First-principles data

## isolated TiO₂(101) slab of 6 cation layers cleaved from bulk anatase (I41/amd), 2×1, bare, 1 Hf for Ti per cell (39 Å²), dopants in the cation layer just beneath the outermost one
LDA on r2SCAN+rVV10 geometries results
remark: not checked against measurements
solution energy (taking up monoclinic HfO2 and giving off rutile TiO2): 0.473 eV per Hf
change on doping in the vacuum-level step (face near the dopants minus far face): 0.10 eV